Task: estimate the r²SCAN result for Hf<sub>6</sub>GeAs<sub>2</sub> (space group P-62m).
Answer: density of states within about 0.2 eV of the Fermi energy 0.319 states/eV per atom

Q: What does MS1 give for the LaAuSi(11-20) surface (space group P-6m2) (8.6 Å thin film)?
A: The density of states within about 0.2 eV of the Fermi energy is 0.554 states/eV per atom.

Q: What does PBEsol give for the SrCaAg(1 0 0) surface (space group I4mm) (9.5 Å thin film)?
A: The density of states within about 0.2 eV of the Fermi energy is 0.821 states/eV per atom.

Q: What does OFR2 give for a (001) film of Sr3Au2Ge2 (about 14 Å thick (on the ordered crystal's own axes), with Ba for the outermost Sr)?
A: The density of states within about 0.2 eV of the Fermi energy is 0.881 states/eV per atom.